Calculated properties

TASK run on substitutional As on the Al site near the interface of Al₂O₃ on cation-terminated In₀.₅Ga₀.₅As(001), 5.8 Å into the amorphous Al2O3 from interface 1, the upper cation-terminated (001) face of In0.5Ga0.5As against Al2O3, at a site bonded to 5 O (remark: one site in one model; shallow levels aren't counted; includes a wider rearrangement of the stack) finished: stable charge from the valence band maximum to the conduction band minimum of In₀.₅Ga₀.₅As = 0.00 e
r2SCAN meta-GGA run on P on In's site near the interface of pseudomorphic In0.5Ga0.5As on InP(001), 6.8 Å into the InP from interface 1, at a site bonded to 4 P (remark: one site in one model; shallow levels aren't counted) finished: stable charge from the valence band maximum to the conduction band minimum of In₀.₅Ga₀.₅As = 2 e